{"compound": "bixbyite yttria", "system": "Sb_Y defect, charge +1, spin 1/2, on the Y site with 6 O at a mean 2.28 Å, about C3 symmetry, nucleus: Y with 6 O at 2.24 to 2.32 Å, 4.02 Å from the atom with the most spin, mean of 3 alike", "method": "PBEsol on HSE06 geometries", "remark": "this charge is never the stable one; the isotropic part lacks core polarization", "isotropic ⁸⁹Y hyperfine coupling a [MHz]": -4.03, "axial ⁸⁹Y hyperfine coupling b (A∥ = a + 2b) [MHz]": -0.40}